Calculated properties

Crystal, Case, Method, Remark, Shortest Ti–Si bond length [Å], Distance from Ti to its farthest bonded Si neighbor [Å], Distance from surface Ti to the bonded N atom of the adsorbate [Å]
bare C54-TiSi2(001), "surface Ti atom (bonded to 7 Si, and to N of the adsorbate; level with the adsorbate-free surface's top heavy atom) beside intact adsorbed N2O, coverage 0.64 per nm²", r2SCAN+rVV10, "the thin slab distorts; the surface is metastable, as it has a lower form; at best metastable, as a reacted form is lower", 2.52, 2.85, 2.05